- diamond cubic Si (Fd-3m), Zn on Si's site next to Zn on Si's site, charge -1, spin 1/2, about C2h symmetry, nucleus: Si with 4 Si at 2.34 to 2.36 Å, 3.8 Å from the atom with the most spin, mean of 4 alike: PBEsol on HSE06 geometries (remark: probably depends on the cell's size; the isotropic part lacks core polarization) isotropic hyperfine constant a(²⁹Si) -3.46 MHz, axial spin-dipolar term b of the ²⁹Si A-tensor (A∥ = a_iso + 2b) -1.68 MHz